Calculated properties

hybrid DFT (HSE06) gives MnV$_5$B$_8$ (C2, monoclinic) (ε$_{biax}$ = -1.5% in the (100) plane, all other strains zero) (remark: doubtful) a highest spin magnetic moment among all atomic sites of 2.903 μ_B.

DFT (r2SCAN) predicts that CaSc2Pt3 (P4/mmm) (-1.5% uniaxial strain along [001]) has a DOS within ~0.2 eV of E$_F$ of 0.527 states/eV per atom, an energy relative to the unstrained structure of 1.164 meV per atom and a uniaxial stress (+ tensile, − compressive) of -1.655 GPa.

DFT (PBEsol) predicts that Ba$_2$LaTaO$_6$ (R$\bar{3}$, rhombohedral) ([1$\bar{1}$00] axis strained uniaxially by -0.75%) has an energy relative to the unstrained structure of -0.833 meV per atom and a uniaxial stress (+ tensile, − compressive) of 0.375 GPa.

DFT (PBEsol) gives Ta$_2$Nb$_2$SiC$_2$ (R3m, rhombohedral) (R3m chemical order, 43% hetero-pairs) a V/N of 13.8 Å^3/atom.

r2SCAN+SOC predicts that ThBi (P6$_3$/mmc, hexagonal) has a Debye temperature from elastic wave velocities of 165.5 K.

DFT (PBEsol) predicts that WNb (Cmmm, orthorhombic) has a DOS within ~0.2 eV of E$_F$ of 0.617 states/eV per atom, an average Fermi velocity of 7.579 10⁵ m/s and a ΔE relative to Cmme of -14.59 meV per atom.

DFT (PBEsol) gives CaMg$_5$AlGa (C2/c, monoclinic) a B$_0$ of 40 GPa.

r2SCAN+D3(BJ)-ATM gives Y$_5$OSe$_4$ (I4/m, tetragonal) a DOS within ~0.2 eV of E$_F$ of 0.512 states/eV per atom.